Within r2SCAN, Ba3Ag2PuO9 (P-3m1) is found to have a volume of 15.2 Å³ per atom.

Within r2SCAN, ZrCuSn (P63mc) is found to have a formation energy of -0.42 eV per atom.